- TaNbP2 (Pmm2): GGA-PBEsol (remark: doubtful) near-Fermi-level density of states (DOS, window half-width ≈ 0.2 eV) 0.110 states/eV per atom
- LaCuTi2O6 (P4/mmm): HSEsol theoretical direct band gap 3.271 eV
- ZrNiSi2 (Pmn2_1): MACE-MPA-0 (machine-learned potential) shear modulus (VRH average) 67.00 GPa, Hill-averaged Young's modulus 174.8 GPa
- In5Sn (R32): PET-MAD-S 1.6 (machine-learned potential) ΔEf 0.1 eV atom⁻¹
- Mg2SnTiO6 (P4/mmm): GGA-PBEsol V/N 12 Å³/atom
- BO2N, sheet, -1% uniaxial strain in its plane, at right angles to a shortest lattice vector: GGA-PBEsol in-plane transverse strain 0.001 %
- Sn2Si3CGe4 (R3m), at 2 GPa: PET-OMAD-S (machine-learned potential) V/N 21 Å³/atom
- Zn4SSe3 (Cm): GGA-PBEsol theoretical direct band gap 1.382 eV